Calculated properties

Ga2O3 in the amorphous state, O atom (bonded to 3 Ga; 3.53 Å from the defect) at interstitial H (charge -1; as H on metal; nearest metals Ga at 1.7 Å, Ga at 1.9 Å, Ga at 2.8 Å, Ga at 3.2 Å and Ga at 3.3 Å) / HSE06 on r²SCAN geometries (remark: such values missed their lab check; a learned potential made the glass; usually not the lowest form at this charge) / oxygen-17 quadrupolar coupling C_Q: 6.45 MHz
beta-N4Si3, O-vacancy pair (O_N–V_N), at N sites with 3 Si neighbors (average 1.73 Å) and 3 Si neighbors (average 1.74 Å), spin moment 1 μB in the +1 charge state and 0 μB in the 0 charge state / HISS (remark: one charge is never the lowest (negative U); such values missed their lab check) / FWHM at 0 K of the luminescence from electron capture by a centre of charge +1: 0.66 eV / photoluminescence linewidth at 0 K for recombination of a valence-band hole with the defect in charge state 0: 0.62 eV
3C-SiC (space group F-43m), Fe on Si's site, 3C polytype, charge +2, spin 1, about Td symmetry, nucleus: Si with 4 C at 1.88 to 1.90 Å, 6.17 Å from the atom with the most spin, mean of 12 alike / r²SCAN on HSE06 geometries (remark: may be spin-contaminated) / atomic spin population (Voronoi partitioning): 0.000 electrons
ordered Sc0.125Al0.875N (space group #8), Ta substitutional on Al (Ta_Al), atomically ordered alloy, substitution at the 2a Wyckoff site, 4 neighbouring N atoms, average site–N distance 1.91 Å / DFT-HSE06 (remark: spin-orbit coupling matters here, and is left out; less sure for a partly filled d or f shell; a charge may not be stable; the host's gap may be too narrow) / (−/2−) charge transition level below the CBM: 0.02 eV
amorphous indium gallium oxide with an atomic In:Ga ratio of 1:5, O atom (bonded to 3 Ga; 2.94 Å from the defect) at interstitial H (charge -1; as a hydroxyl; nearest metals Ga at 2.4 Å, Ga at 2.5 Å, Ga at 2.5 Å, Ga at 2.7 Å and Ga at 2.8 Å) / DFT-r2SCAN (remark: not checked against measurements; a learned potential made the glass; metals trap two of the electrons, and in HSE06 such forms are almost never as stable as charge +1; without the cell's charged background, about 0.2 eV higher per unit of positive charge; with the core hole its sign may differ) / initial-state O 1s core-level shift (CLS) from the mean O binding energy in the defect-free film: -0.37 eV / O 1s binding energy shift without final-state effects, relative to the same atom in the absence of the defect: 0.61 eV
unmodified ruthenium (0001), ordered monolayer of the amine C10H6F17N (R-NH2 → RNH2*, R = 1H,1H,2H,2H-perfluorodecyl), 2.65 × 10¹⁴ molecules/cm², 1 per cell / rev-vdW-DF2 (remark: not checked against measurements) / energy change per molecule on reaction of the gas with the uncoated surface (negative if energy is released): -1.94 eV / monolayer formation energy per unit area from the uncoated surface and the gas (negative if favourable): -5.1 eV/nm² / φ (uncoated substrate): 5.35 eV
abstraction SiH3N(CH3)2(g) + O(g) → SiH3N(CH2)(CH3)(g) + OH(g) / ωB97M-V//ωB97X-D3(BJ) / ratio of the Eckart tunneling-corrected to the uncorrected rate constant for the highest TS at 100 °C: 1 / ratio of the Eckart tunneling-corrected to the uncorrected rate constant for the highest TS at 200 °C: 1 / ratio of the Eckart tunneling-corrected to the uncorrected rate constant for the highest TS at 300 °C: 1 / ratio of the Eckart tunneling-corrected to the uncorrected rate constant for the highest TS at 400 °C: 1
C (space group Fd-3m), Be on C's site next to Ge on C's site, charge -1, spin 1/2, about C3v symmetry, nucleus: Be with 3 C at 1.61 Å and 1 Ge at 1.88 Å, part of the defect, 1.88 Å from the atom with the most spin / DD-PBE0 on HSE06 geometries / ⁹Be isotropic hyperfine interaction constant a: -23.2 MHz / ⁹Be anisotropic hyperfine parameter b (A∥ = a + 2b): -4.46 MHz / beryllium-9 nuclear quadrupole coupling constant (NQCC): 1.89 MHz / atomic spin population (Voronoi partitioning): 0.206 electrons
amorphous Ga-Zn oxide (Ga:Zn = 1:2), Zn atom (bonded to 4 O; 3.81 Å from the defect) at an O vacancy holding one H (charge +1; as H on metal; the missing O was bonded to 4 Zn; nearest metals Zn at 1.7 Å, Zn at 2.0 Å, Zn at 2.2 Å, Zn at 2.7 Å and Zn at 3.2 Å) / HSE06 on r²SCAN geometries (remark: such values missed their lab check; a learned potential made the glass) / electric quadrupole interaction constant C_Q(⁶⁷Zn): 29.6 MHz
amorphous indium zinc oxide with an atomic In:Zn ratio of 2:1, In atom (bonded to 6 O at 2.12 to 2.28 Å), quenched structure 7, no defects / DFT-r2SCAN (remark: such values missed their lab check, which had only other elements; a learned potential made the glass) / C_Q(¹¹⁵In): -169 MHz / EFG asymmetry parameter η: 0.26
reactant complex of the gas-phase oxidative addition Rh(MeCp) + HBr → RhH(MeCp)Br, triplet multiplicity / ωB97X-D3(BJ) / Br-H bond length (bond that breaks during the reaction): 1.43 Å / Mayer bond order (MBO) of the Br–H bond cleaved during the reaction: 0.94 / Rh–Br separation for the bond created by the reaction: 2.51 Å / bond order (Mayer) of the Rh–Br bond formed on going from reactants to products: 0.43 / Rh–H separation for the bond created by the reaction: 3.24 Å / bond order (Mayer) of the Rh–H bond formed on going from reactants to products: 0.00
phosphorus interstitial in amorphous Ru70Ta30, initial guess: largest voids, structure relaxed, mean across sites / RPBE on r²SCAN geometries (remark: not checked against measurements; a learned potential made the glass) / solution energy referenced to bulk P: -1.49 eV / saddle-point energy of the lowest-barrier hop relative to bulk P: -0.42 eV
gaseous Cp, name: cyclopentadienyl radical / binary-encounter-Bethe (BEB) theory on G0W0 levels//ωB97X-D3(BJ) (remark: not checked against measurements) / total EI cross section (70 eV): 12.0 Å² / total EI cross section (100 eV): 11.6 Å² / total EI cross section (200 eV): 9.11 Å² / total EI cross section (500 eV): 5.30 Å² / total EI cross section (1000 eV): 3.20 Å²
Pca2₁ HfO2 with 6.25% La on cation sites, compensated by vacancies on 1.56% of O sites, (001) film under +2% biaxial strain, one quasirandom Hf30La2O63 supercell, lowest of the unconstrained polarization-reversal paths found, 32 f.u. reversed / DFT-r2SCAN (remark: not checked against measurements) / polarization switching barrier: 38.9 meV per formula unit
amorphous indium gallium oxide with an atomic In:Ga ratio of 2:1, O atom (neighbours In at 2.07 Å (which has 5 O), In at 2.07 Å (5 O), In at 2.09 Å (6 O)), no defects, quench #6, broadening = 1 eV, energy calibrated to expt. ZnO peak / r²SCAN with a full core hole (remark: not checked against measurements; a learned potential made the glass) / absolute height of the 1st of 4 peaks in the oxygen K-edge absorption spectrum: 1.01 Mb / O K-edge XAS intensity at the top of peak 2 of 4 (as a cross section): 0.87 Mb / photoabsorption cross-section σ at the 3rd of 4 O K-edge peaks: 0.40 Mb / σ_abs at the 4th of 4 O K-edge maxima: 0.41 Mb
Co at the Σ7 (321)[-111] symmetric tilt grain boundary in fcc Cu, substituting for Cu, 1.05 solute atoms per nm² / DFT-r2SCAN (remark: the solute's site lies off the boundary plane) / minimum Co–Cu separation: 2.45 Å / Bader partial charge on the Co solute: 0.21 e / increase in normal expansion over the pure, solute-free grain boundary: 0.00 Å / Co solute magnetic moment: 1.86 μ_B